{"formula": "monoclinic AlNbO4(110) grown on tetragonal CuGaS2(110)", "xc": "r2SCAN+rVV10", "work of separation per unit area [J m-2]": 0.858, "minimum distance across the interface d_min [Å]": 1.90, "interfacial dipole [eV]": -0.570}
{"formula": "Ir(001) in contact with rock salt-type MgO(001)", "xc": "r2SCAN+rVV10", "remark": "this method failed a lab check: a work of adhesion's change between two substrates", "interface separation energy [J m-2]": 1.16, "adhesion energy Wad (capped at twice the metal's surface energy) [J m-2]": 1.16, "Young's contact angle [deg]": 132}
{"formula": "hexagonal C(0001) grown on monoclinic Ta2O5(100)", "xc": "r2SCAN+rVV10", "remark": "this method failed a lab check: work of separation", "work of separation per unit area [J m-2]": 0.306}
{"formula": "Pm-3m CsPbF3(110) on P3221 SiO2(01-11)", "xc": "r2SCAN+rVV10", "work of separation per unit area [J m-2]": 1.05, "minimum distance across the interface d_min [Å]": 1.61, "interfacial dipole [eV]": -0.929}